Calculated properties

formula & space group & method & remark & result \\
\hline
InLuSb$_{2}$O$_{8}$ & Cm, #8 & DFT-r2SCAN & without LO-TO splitting & highest phonon wavenumber at q = 0 (without LO–TO splitting) 869 cm⁻¹ \\
InAuSe$_{2}$ & C2, #5 & DFT-PBEsol & - & E$_{f}$ -0.3 eV per atom \\